Calculated properties

Task: estimate the r2SCAN+U result for CsVF5 (space group C2/c).
Answer: computed bandgap energy 1.5 eV